DFT results

MgMn6Al2GaAs3 (space group P-6m2) by LAK (remark: doubtful: it includes the strain energy of another functional's geometry) -> energy of mixing from MgMn6Ga3As3 and MgMn6Al3As3 in the P-6m2 structure 4.628 meV/atom